Crystal, Method, Remark, Interstitial N migration energy along [001] [eV], Interstitial N migration energy along [1-20] [eV]
N diffusion along the Σ5 (210)[001] symmetric tilt grain boundary in fcc Rh, r2SCAN meta-GGA, this method missed its lab check, 0.68, 0.91